Simulation summary

Compound  Symmetry  Theory  Computed Eg (direct) [eV]
FeTaTe3  No. 11  HSE06  0.47